Simulation summary

## Mn_Al substitutional defect at the coincidence interface between NiAl(110) and O-terminated SiO2(0001) (α-quartz), most stable site, one solute atom per 1.74 nm², matched at 15:8 surface cells, rotated by 30°, SiO2 strained by 2.9% and 0.8%
r2SCAN results
remark: an idealized interface, with no sites tried inside the SiO2; the partner has distorted
distance between the manganese solute and its closest oxygen neighbor: 2.11 Å
distance between the manganese solute and its closest nickel neighbor: 2.64 Å
distance between the manganese solute and its closest aluminum neighbor: 2.80 Å
QTAIM charge of the Mn solute: 1.02 e
Hirshfeld magnetic moment of the manganese solute: 4.14 Bohr magnetons
Mn solute Voronoi volume: 15.0 Å³